Computed values

Si: silicon with 2 Si and 1 Sn added, structure cb4231 by PBEsol -> energy from the start -2.11 eV